DFT results

With DFT (r2SCAN), we obtain for AgAu6In2 in P42/mnm a heat of formation of -0.13 eV atom⁻¹.
With r2SCAN+U, we obtain for TlU(AsO4)2 in #164 a heat of formation of -1.96 eV atom⁻¹.